## two-atom system of uncharged S and Te in free space, most stable electronic state found, E = 0 for the dissociated atoms
scalar-relativistic ωB97M-V results
remark: not checked against measurements
interaction energy (0.25 Å apart): 8735.3 eV
interaction energy (0.3 Å apart): 5835.3 eV
interaction energy (0.35 Å apart): 3987.1 eV
interaction energy (0.45 Å apart): 2031.2 eV
interaction energy (0.5 Å apart): 1518.8 eV
interaction energy (0.6 Å apart): 904.4 eV

## two-atom system of uncharged Ne and Pb in free space, most stable electronic state found, E = 0 for the dissociated atoms
scalar-relativistic r²SCAN results
remark: not checked against measurements; lacks spin-orbit coupling, which matters here
interaction energy (1.5 Å apart): 12.04 eV
interaction energy (1.6 Å apart): 7.870 eV
interaction energy (1.8 Å apart): 3.385 eV
interaction energy (2 Å apart): 1.437 eV
interaction energy (2.2 Å apart): 0.580 eV
interaction energy (2.4 Å apart): 0.206 eV

## an isolated pair of neutral Sr and Os atoms, lowest electronic state found, relative to the separate atoms
scalar-relativistic Hartree-Fock results
remark: not checked against measurements
interaction energy (0.8 Å apart): 615.2 eV
interaction energy (0.9 Å apart): 376.9 eV
interaction energy (1 Å apart): 233.2 eV

## two-atom system of uncharged V and Hg in free space, most stable electronic state found, E = 0 for the dissociated atoms
scalar-relativistic Hartree-Fock results
remark: not checked against measurements
interaction energy (0.3 Å apart): 10246.9 eV
interaction energy (0.35 Å apart): 6845.2 eV
interaction energy (0.4 Å apart): 4675.0 eV
interaction energy (0.45 Å apart): 3292.6 eV
interaction energy (0.5 Å apart): 2389.3 eV
interaction energy (0.6 Å apart): 1328.4 eV

## two-atom system of uncharged As and W in free space, most stable electronic state found, E = 0 for the dissociated atoms
scalar-relativistic PBE0 results
remark: not checked against measurements; lacks spin-orbit coupling, which matters here
interaction energy (1.6 Å apart): 9.883 eV
interaction energy (1.8 Å apart): 0.962 eV
interaction energy (2 Å apart): -2.415 eV
interaction energy (2.2 Å apart): -3.247 eV

## two-atom system of uncharged Li and Cu in free space, most stable electronic state found, E = 0 for the dissociated atoms
scalar-relativistic MP2 results
remark: not checked against measurements
interaction energy (0.07 Å apart): 10676.9 eV
interaction energy (0.1 Å apart): 6259.7 eV
interaction energy (0.125 Å apart): 4376.2 eV
interaction energy (0.15 Å apart): 3200.4 eV
interaction energy (0.2 Å apart): 1842.3 eV
interaction energy (0.25 Å apart): 1129.4 eV

## an isolated pair of neutral Sc and Zr atoms, lowest electronic state found, relative to the separate atoms
scalar-relativistic r²SCAN results
remark: not checked against measurements
interaction energy (0.25 Å apart): 8892.6 eV
interaction energy (0.3 Å apart): 5876.3 eV
interaction energy (0.35 Å apart): 4056.5 eV
interaction energy (0.4 Å apart): 2791.8 eV
interaction energy (0.45 Å apart): 1990.1 eV
interaction energy (0.5 Å apart): 1466.5 eV

## two-atom system of uncharged Si and Sn in free space, most stable electronic state found, E = 0 for the dissociated atoms
scalar-relativistic ωB97M-V results
remark: not checked against measurements
interaction energy (0.7 Å apart): 473.0 eV
interaction energy (0.8 Å apart): 287.2 eV
interaction energy (0.9 Å apart): 175.8 eV
interaction energy (1 Å apart): 110.4 eV
interaction energy (1.1 Å apart): 71.20 eV
interaction energy (1.2 Å apart): 46.82 eV

## an isolated pair of neutral Ne and Cl atoms, lowest electronic state found, relative to the separate atoms
scalar-relativistic LDA results
remark: not checked against measurements
interaction energy (0.9 Å apart): 55.17 eV
interaction energy (1 Å apart): 35.26 eV
interaction energy (1.1 Å apart): 23.49 eV
interaction energy (1.2 Å apart): 16.23 eV
interaction energy (1.3 Å apart): 11.40 eV
interaction energy (1.4 Å apart): 7.934 eV

## an isolated pair of neutral Sc and Ba atoms, lowest electronic state found, relative to the separate atoms
scalar-relativistic CCSD(T) results
remark: not checked against measurements
interaction energy (0.9 Å apart): 276.5 eV
interaction energy (1 Å apart): 187.7 eV
interaction energy (1.1 Å apart): 125.9 eV
interaction energy (1.2 Å apart): 86.36 eV
interaction energy (1.3 Å apart): 60.17 eV
interaction energy (1.5 Å apart): 29.99 eV

## two-atom system of uncharged Sc and Cr in free space, most stable electronic state found, E = 0 for the dissociated atoms
scalar-relativistic LDA results
remark: not checked against measurements
interaction energy (0.5 Å apart): 959.2 eV
interaction energy (0.6 Å apart): 525.9 eV
interaction energy (0.7 Å apart): 281.6 eV
interaction energy (0.8 Å apart): 159.7 eV
interaction energy (0.9 Å apart): 96.26 eV
interaction energy (1 Å apart): 56.91 eV

## two-atom system of uncharged V and Tl in free space, most stable electronic state found, E = 0 for the dissociated atoms
scalar-relativistic LDA results
remark: not checked against measurements; lacks spin-orbit coupling, which matters here
interaction energy (1.6 Å apart): 14.21 eV
interaction energy (1.8 Å apart): 5.233 eV
interaction energy (2 Å apart): 0.857 eV
interaction energy (2.2 Å apart): -1.103 eV
interaction energy (2.4 Å apart): -1.874 eV